a-In–Ga–Zn–O with cation ratio In:Ga:Zn = 4:1:1, O atom (bonded to 3 In and 1 Ga; 2.63 Å from the defect) at interstitial H (charge +1; as a hydroxyl; nearest metals Zn at 2.4 Å, In at 2.5 Å, In at 2.6 Å, In at 2.7 Å and In at 2.7 Å) by LAK on r2SCAN geometries (remark: such values missed their lab check; a learned potential made the glass) => quadrupole coupling C_Q of ¹⁷O 2.66 MHz
amorphous Ga-Zn oxide (Ga:Zn = 1:2), O atom (bonded to 2 Ga and 1 Zn; 2.57 Å from the defect) at interstitial H (charge +1; as a hydroxyl; nearest metals Ga at 2.4 Å, Zn at 2.5 Å, Zn at 2.6 Å, Ga at 2.8 Å and Zn at 3.1 Å) by HSE06 on r2SCAN geometries (remark: such values missed their lab check; a learned potential made the glass) => quadrupole coupling C_Q of ¹⁷O 5.45 MHz
the reaction HCl* → Cl* + H* on Ru(0001) by optB88-vdW//rev-vdW-DF2 (remark: not checked against measurements) => reaction energy (each species adsorbed separately) -1.92 eV
HCO(ad) → CH(ad) + O(ad) on Co/Si-terminated CoSi(100) precovered with 13.7 × 10¹⁴ Si atoms/cm², surface cell area 1.17 nm² by RPBE//rev-vdW-DF2 (remark: not checked against measurements; the surface itself rearranges) => reaction energy (each species adsorbed separately) -1.08 eV
wurtzite AlN with Si on 6.25% of the cation sites and compensating vacancies on 2.08% of the cation sites, stress-free, one quasi-random Al44Si3N48 cell, uniform polarization reversal through the layered hexagonal structure by DFT (PBEsol) (remark: not checked against measurements) => switching barrier 186.7 meV per formula unit, energy of the reversed state relative to the start, with the dopants left in place -0.2 meV per formula unit, spontaneous polarization (half the charge switched along c) 135.5 μC/cm²
freestanding (100)-oriented film of rocksalt GaN (Fm-3m, 6 cation layers thick), without adsorbed species by r2SCAN+rVV10 (remark: not checked against measurements) => effective coordination number in cation layer 1 (counted from the surface, mean of both faces) 5.0, effective coordination number in cation layer 2 (counted from the surface, mean of both faces) 6.0, effective coordination number in cation layer 3 (counted from the surface, mean of both faces) 6.0
clean (0001)-oriented α-Al2O3 slab, etch step *Al + *OH + HF(g) → *Al-F + H2O(g) (HF turning OH into H2O; once the site has reacted with 1 HF), 1.37 nm² surface cell by rev-vdW-DF2//r2SCAN+rVV10 (remark: not checked against measurements; a barrierless path may exist; a higher saddle may lie on the way; a lower path may exist; a surface atom is also pulled from its site; the saddle covers only a later part of the step) => activation barrier (from the adsorbed state) 1.74 eV, transition-state energy (relative to the separated reactants) 1.07 eV
amorphous In-Ga-Zn oxide (In:Ga:Zn = 1:1:2), Zn atom (neighbours O at 1.90, 1.98, 1.98 and 1.99 Å; nearest metal In at 3.01 Å; 2.33 Å from the defect) at interstitial H (charge +1; as a hydroxyl; nearest metals Zn at 2.3 Å, In at 2.6 Å, In at 2.8 Å, Ga at 2.8 Å and Zn at 3.3 Å) by DFT (r2SCAN) (remark: not checked against measurements; a learned potential made the glass; without the cell's charged background, about 0.2 eV higher per unit of positive charge; with the core hole its sign may differ) => initial-state Zn 1s binding-energy shift (relative to its element's mean in the defect-free film) 0.45 eV, initial-state Zn 1s binding-energy shift (relative to the same atom without the defect) 0.38 eV
HfZrO4 (Cmmm), substitutional Er impurity at the Zr site by DFT (r2SCAN) => Bader charge of the Er atom (defect charge -1) 2.22 e
gaseous TiMeF2, name: difluoro(methyl)titanium by binary-encounter-Bethe (BEB) theory on Hartree-Fock orbitals with an ωB97M-V threshold (remark: not checked against measurements; Hartree-Fock's electronic state may differ from DFT's) => total electron-impact ionization cross section at 10 eV 0.0871 Å², total electron-impact ionization cross section at 12 eV 0.274 Å², total electron-impact ionization cross section at 15 eV 0.655 Å², total electron-impact ionization cross section at 20 eV 2.05 Å², total electron-impact ionization cross section at 30 eV 4.54 Å², total electron-impact ionization cross section at 50 eV 6.85 Å²
clean Ir(111), Zr atom (bonded to 4 Cl, and to 2 Ir of the surface) of intact adsorbed ZrCl4, adsorbed at a surface density of 0.98 × 10¹⁴ per cm² by r2SCAN+rVV10 => shortest bond length Zr-Cl 2.35 Å, longest bond length Zr-Cl 2.54 Å, shortest bond length Zr-Ir (to the surface) 2.52 Å, longest bond length Zr-Ir (to the surface) 3.06 Å, height above the adsorbate-free surface's top heavy atom 2.4 Å
O2_i molecule in a-In-Ga-Zn-O at an In:Ga:Zn atomic ratio of 3:1:1, site: beside a void, form at q = 0: triplet O2, metal bonds: none on either O by hybrid DFT (HSE06) (remark: a learned potential made the glass; not checked against measurements, and a related check on crystals missed; one site in one model) => transition level below conduction band (0/-2) -0.01 eV, transition level below conduction band (0/-1) -0.19 eV, transition level below conduction band (-1/-2) 0.17 eV
formation of the BFBr⁺/F⁻ ion pair in electron collisions with free BF2Br molecules by CCSD(T)//ωB97X-D3(BJ) (remark: not checked against measurements) => thermochemical threshold energy at 0 K 11.52 eV
gas-phase bond fission of GaH2Br yielding GaH2 + Br by B2GP-PLYP-D3(BJ)//ωB97X-D3(BJ) (remark: not checked against measurements) => bond dissociation energy at 0 K 3.98 eV
wurtzite AlN with Mg on 16.7% of the cation sites and Zr on 16.7% of the cation sites, (0001) film at -2% biaxial strain, one quasi-random Al32Mg8Zr8N48 cell, single domain by r2SCAN+rVV10 (remark: not checked against measurements) => piezoelectric constant e33 1.80 C/m², piezoelectric constant e31 -0.75 C/m², piezoelectric constant e15 -0.48 C/m², piezoelectric constant e31,f of a clamped film -1.54 C/m²
a-InGaZnO4 (6.9 OH/nm²), surface O atom (bonded to Ga and In, and to Al of the adsorbate; 0.4 Å below the adsorbate-free surface's top heavy atom; one of 2 alike) beside the adsorbed product of the step O-H* + O-AlMe2* → (O)2AlMe* + CH4 (earlier: AlMe3 monomer binds at O-H and loses Me as CH4), adsorbed at a surface density of 0.86 × 10¹⁴ per cm² by PBEsol ΔSCF on r2SCAN+rVV10 geometries (remark: its lab check passed, but had no case like this; one small patch, and a learned potential made the glass; the surface is metastable, as it has a lower form; the product may have lower forms) => core-level O 1s binding energy (from the vacuum level of the adsorbate-free surface, calibrated to one measured line) 535.47 eV, core-level O 1s binding-energy shift (relative to the substrate's own line) 0.83 eV